First-principles data

r2SCAN gives a (001) slab of Zr<sub>2</sub>La<sub>2</sub>O<sub>5</sub>Se<sub>2</sub> [I4/mmm, No. 139] (top layer Se, then La) an outer atoms move out from slab middle (Se) of 0.05 Å.

r2SCAN predicts that a (100) slab of RbVO<sub>2</sub>(SeO<sub>4</sub>)·3H<sub>2</sub>O [P2<sub>1</sub>, No. 4] (top layer O (out of OSe), then H (out of OH), O (out of OH), O, Se (out of OSe) and H) has a filled surface states above valence top of 0.17 eV and a tensile surface stress averaged over directions of 0.4 N/m.